Calculated properties

According to r²SCAN+U, Ca1 Fe1 La1 Mo1 O6 (#7) has an other spins edge below the valence band top of 1.22 eV and an other spins edge above the conduction band bottom of 1.27 eV.

At the r²SCAN+rVV10 level, C8H14CuO12 (P21) shows an other spins edge below the valence band top of 0.30 eV and an other spins edge above the conduction band bottom of 2.76 eV.

At the r²SCAN+U level, Br5 K1 Li1 Pu1 (#15) shows an other spins edge below the valence band top of 0.99 eV and an other spins edge above the conduction band bottom of 1.70 eV.

At the r²SCAN+U level, Cl6 K1 Pu1 Rb2 (#14) shows an other spins edge below the valence band top of 1.98 eV and an other spins edge above the conduction band bottom of 1.67 eV.

According to DFT-r2SCAN, SrNiNpS3 (Cmcm) has an other spins edge below the valence band top of 0.25 eV and an other spins edge above the conduction band bottom of 0.90 eV.

At the r²SCAN+U level, F6 Mn1 Sn1 Zn1 (#163) shows an other spins edge below the valence band top of 0.59 eV and an other spins edge above the conduction band bottom of 0.21 eV.

According to r²SCAN+U, Fe-langasite Sr3Fe3TaSi2O14 has an other spins edge below the valence band top of 0.27 eV and an other spins edge above the conduction band bottom of 0.11 eV.

At the r²SCAN+rVV10 level, C12H16CoN6O2S2 (P-1) shows an other spins edge below the valence band top of 0.39 eV and an other spins edge above the conduction band bottom of 0.14 eV.

According to DFT-r2SCAN, Ag3PdF6 (P21/c) has an other spins edge below the valence band top of 0.66 eV and an other spins edge above the conduction band bottom of 0.37 eV.

At the DFT-r2SCAN level, Sr4RhO6 (R-3c) shows an other spins edge below the valence band top of 0.19 eV and an other spins edge above the conduction band bottom of 2.21 eV.

At the DFT-r2SCAN level, Na2LiCdF6 (P21/c) shows an other spins edge below the valence band top of 0.26 eV and an other spins edge above the conduction band bottom of 5.94 eV.

At the r²SCAN+U level, Cl5 Ga1 U1 (#15) shows an other spins edge below the valence band top of 0.42 eV and an other spins edge above the conduction band bottom of 0.97 eV.